First-principles data

MgTaRu<sub>2</sub> (P4/mmm, no. 123) | vdW-DF | D(E) averaged from about 0.2 eV below to about 0.2 eV above E<sub>F</sub> 0.570 states/eV per atom | avg. Fermi velocity v<sub>F</sub> 4.598 10⁵ m/s
NaCl-type cadmium(II) telluride, +0.8% uniaxial strain along [001] | rMS-RPBEl | D(E) averaged from about 0.2 eV below to about 0.2 eV above E<sub>F</sub> 0.463 states/eV per atom | avg. Fermi velocity v<sub>F</sub> 5.507 10⁵ m/s | elastic strain energy 0.233 meV/atom | uniaxial normal stress (compression negative) 0.484 GPa
PtNi<sub>2</sub>Si (I-4m2, no. 119), on the lattice of PtNi2Ga | DFT-PBEsol | D(E) averaged from about 0.2 eV below to about 0.2 eV above E<sub>F</sub> 0.722 states/eV per atom | avg. Fermi velocity v<sub>F</sub> 3.419 10⁵ m/s | largest atomic spin magnetic moment 0.000 μB
HfSi<sub>4</sub>C<sub>3</sub>Ge<sub>2</sub> (Imm2, no. 44) | r²SCAN+rVV10 | D(E) averaged from about 0.2 eV below to about 0.2 eV above E<sub>F</sub> 0.218 states/eV per atom
LiCa<sub>2</sub>RuO<sub>6</sub> (I4/m, no. 87), +1.6% uniaxial strain along [110] | DFT-PBEsol | D(E) averaged from about 0.2 eV below to about 0.2 eV above E<sub>F</sub> 0.459 states/eV per atom | spin polarisation of the electronic states near the Fermi level 39.92 % | largest atomic spin magnetic moment 0.371 μB | elastic strain energy 0.996 meV/atom | uniaxial normal stress (compression negative) 1.759 GPa
LuCu<sub>2</sub>Al<sub>3</sub> (P6/mmm, no. 191) | rMS-RPBEl | D(E) averaged from about 0.2 eV below to about 0.2 eV above E<sub>F</sub> 0.262 states/eV per atom
Ta<sub>6</sub>InBi (Pm-3, no. 200) | DFT-PBEsol | D(E) averaged from about 0.2 eV below to about 0.2 eV above E<sub>F</sub> 1.209 states/eV per atom
WAl<sub>8</sub> (I4/mmm, no. 139), +2% biaxial strain in the (001) plane | MN12-L | D(E) averaged from about 0.2 eV below to about 0.2 eV above E<sub>F</sub> 0.448 states/eV per atom
PdCu<sub>2</sub>Li<sub>2</sub> (R-3m, no. 166), on the lattice of PdCu2Zn2 | HSE03 | D(E) averaged from about 0.2 eV below to about 0.2 eV above E<sub>F</sub> 0.211 states/eV per atom
Mg<sub>3</sub>La<sub>4</sub>Sn (R-3m, no. 166), on the lattice of Mg3Y4Sn | N12-SX | D(E) averaged from about 0.2 eV below to about 0.2 eV above E<sub>F</sub> 0.610 states/eV per atom
Ta<sub>3</sub>TiC<sub>2</sub>Pb<sub>2</sub> (P3m1, no. 156), on the lattice of Ta3TiC2Ge2 | r²SCAN+SOC | D(E) averaged from about 0.2 eV below to about 0.2 eV above E<sub>F</sub> 0.357 states/eV per atom
Cd<sub>3</sub>Sn<sub>2</sub>SeTe<sub>4</sub> (Imm2, no. 44), on the lattice of Pb3Sn2SeTe4 | DFT (LDA) | D(E) averaged from about 0.2 eV below to about 0.2 eV above E<sub>F</sub> 0.241 states/eV per atom
TiSnPtTe<sub>6</sub> (Cm, no. 8), -3.6% biaxial strain in the (010) plane, other dimensions held | rev-vdW-DF2 | D(E) averaged from about 0.2 eV below to about 0.2 eV above E<sub>F</sub> 0.379 states/eV per atom | elastic strain energy 20.44 meV/atom | direction-averaged in-plane stress σ<sub>ip</sub> (positive for tension) -3.667 GPa
WTl<sub>2</sub>OF<sub>5</sub> (I4mm, no. 107) | DFT-r2SCAN (remark: doubtful: the average over energy may be far from the value at the Fermi level itself, and can even change the other way) | D(E) averaged from about 0.2 eV below to about 0.2 eV above E<sub>F</sub> 0.613 states/eV per atom
VNi (P4/nmm, no. 129) | DFT-HSE06 | D(E) averaged from about 0.2 eV below to about 0.2 eV above E<sub>F</sub> 0.413 states/eV per atom | avg. Fermi velocity v<sub>F</sub> 5.355 10⁵ m/s
Zr<sub>2</sub>WTi<sub>2</sub>C<sub>5</sub> (R3m, no. 160) | revTPSS | D(E) averaged from about 0.2 eV below to about 0.2 eV above E<sub>F</sub> 0.256 states/eV per atom